First-principles data

bare Ru(0001) versus amorphous SiO2 with 4.1 OH per nm², initial uptake of (1,3-cyclohexadiene)(p-cymene)ruthenium after the inhibitor (dimethylamino)trimethylsilane (100 Pa; a full layer wherever it stays), precursor at 10 Pa by transition-state theory on r²SCAN+rVV10 (no better than guessing on published processes) (remark: this method missed its lab check on sticking probabilities; first steps on ideal surfaces, not a film's selectivity; one patch of a glass that a learned potential made; the limits are for a further step that takes 1 s or no time; the slab has a lower form; this approach missed its lab check on selectivity; uptake on Ru(0001) is rough; uptake on SiO2 is rough) => minimum log10 ratio of the uptake rate on Ru(0001) to that on SiO₂ at 150 °C 23.7, minimum log10 ratio of the uptake rate on Ru(0001) to that on SiO₂ at 250 °C 19.2, upper limit of log10 of the uptake rate on Ru(0001) over that on SiO₂ at 150 °C 25.5, upper limit of log10 of the uptake rate on Ru(0001) over that on SiO₂ at 250 °C 23.2